Calculated properties

We ran r²SCAN on trigonal LaCuZnP2 [P3m1] (T = 600 K) and found that its 3rd-order/2nd-order force ratio in percent for thermal displacements with classical statistics is 29, its percentage share of four-phonon interactions in the scattering of heat-conducting phonons is 36 and its off-diagonal contribution to lattice thermal conductivity in percent is 6.
We ran r²SCAN on orthorhombic SrGeOSe2 [P2_12_12_1] (T = 600 K) and found that its 3rd-order/2nd-order force ratio in percent for thermal displacements with classical statistics is 25, its percentage share of four-phonon interactions in the scattering of heat-conducting phonons is 15 and its off-diagonal contribution to lattice thermal conductivity in percent is 32.
When aragonite-type europous carbonate (T = 300 K) is calculated with r²SCAN, the 3rd-order/2nd-order force ratio in percent for thermal displacements with classical statistics is 14, the percentage share of four-phonon interactions in the scattering of heat-conducting phonons is 11 and the off-diagonal contribution to lattice thermal conductivity in percent is 8.
We ran r²SCAN on rhombohedral DyOF (dysprosium oxide fluoride) [R-3m] (T = 600 K) and found that its 3rd-order/2nd-order force ratio in percent for thermal displacements with classical statistics is 21, its percentage share of four-phonon interactions in the scattering of heat-conducting phonons is 10 and its off-diagonal contribution to lattice thermal conductivity in percent is 13.